* La3V2N6(001) surface (I4/mmm, No. 139): r2SCAN surface energy 0.79 J/m²
* ThRhAsO (P4/nmm, No. 129): r2SCAN shear modulus 79 GPa, Young's modulus 204 GPa
* HfOs (Cmcm): r2SCAN formation energy -0.29 eV per atom [lab value: HfOs (Pm-3m): formation enthalpy -93.4 kJ/mol]
* ZnAl2P2S (Cmc21, No. 36): HSEsol calculated band gap 2.41 eV
* TaW2C3 (P63/mmc, No. 194): r2SCAN formation energy -0.24 eV per atom
* NaW2O5(AsO4) (P212121), N on O's site: the study of a defect (r2SCAN, along one configuration coordinate) defect's Huang-Rhys factor 25.3
* ordered MgTe0.25Se0.75 (Pm-3m, No. 221): HSE06 calculated band gap 2.02 eV
* LaAl2N3 (Cmc21), (100) surface: r2SCAN (remark: from the mean of two faces 2.1 eV apart; about 0.6 eV more on a face of like energy) semilocal electron affinity 1.68 eV, semilocal ionisation energy 3.85 eV
* Ni5AlSi (P4/mmm), (102) surface: r2SCAN work function 4.60 eV
* Zr3MoSi4O16 (Pmm2, No. 25): r2SCAN formation energy -3.13 eV per atom
* Sc4WRu5(501) surface (P4/m, No. 83): r2SCAN surface energy 2.47 J/m²
* AgGaSeS (Cc, No. 9), P-on-S substitution: the study of a defect (r2SCAN, along one configuration coordinate) room-temperature width of the acceptor's emission band 0.21 eV
* K3Sr2Ca2Bi3F20 (Cmmm, No. 65): HSE06 calculated band gap 6.08 eV
* NaLi11Cu6Sn6 (P3m1): r2SCAN+rVV10 volume 15.6 Å³ per atom
* tetragonal spinel FeCr2O4: r2SCAN+U density 5.02 g/cm³, energy above competing phases -49 meV/atom [lab value: FeCr2O4 (Fd-3m): density 5000 kg/m³]
* Hf5N6H2(0001) surface (P-3m1, No. 164): r2SCAN surface energy 0.10 J/m²
* Gd4Bi2O (Pmmn): r2SCAN+rVV10 net magnetic moment 0.00 μB per atom
* VMnFeSi (F-43m, No. 216): r2SCANh calculated band gap 0.55 eV
* Mg6TiO8(120) surface (Cmcm, No. 63): r2SCAN surface energy 1.06 J/m²
* CsAlOTe (Cmcm, No. 63): HSE06 calculated least direct gap 3.23 eV, calculated band gap with spin-orbit coupling 3.02 eV
* Sr10Sb2Te7 (I-4m2, No. 119), neutral Te vacancy, Te-rich: r2SCAN+rVV10 formation energy 4.52 eV
* Cu2BeSiS4 (I-42m): DD-r2SCANH with spin-orbit coupling excess of the least direct gap over the band gap by DD-r2SCANH 0.16 eV
* Bi25VO40 (C2), interstitial H: r2SCAN, against HSE06's band edges defect's donor level, below the conduction-band bottom 0.20 eV, defect's deepest level, from the nearer band edge 0.20 eV, defect's acceptor level, above the valence-band top 2.77 eV, formation energy of interstitial H⁺ at the valence-band top, from H2 gas -1.87 eV
* TiTa2(310) surface (P42/mnm, No. 136): r2SCAN work function 3.89 eV
* Zr15Ni16Sn14Sb2 (Cm, No. 8): r2SCAN bulk modulus 126 GPa
* CsCl-type RbI: EOM-CCSD mean energy of the F centre's absorption band by EOM-CCSD 2.20 eV, photon energy of the lowest part of the F centre's band by EOM-CCSD 2.20 eV, splitting of the F centre's band by EOM-CCSD 0.00 eV
* K2O (R-3m, No. 166): HSE06+D3 net magnetic moment 0.00 μB per atom
* RbTa2SbO8 (P2/c, No. 13): HSE06 calculated least direct gap 4.30 eV
* BaHfTe3 (Pnma): r2SCAN+rVV10 volume 33.4 Å³ per atom
* Rb2NaGdH6 (Fm-3m, No. 225): HSE06 calculated least direct gap 3.84 eV, calculated band gap with spin-orbit coupling 3.46 eV
* CaSn (Cmcm, No. 63): r2SCAN bulk modulus 42 GPa
* Ta3O6N (Cm), (110) surface: r2SCAN surface energy 1.08 J/m²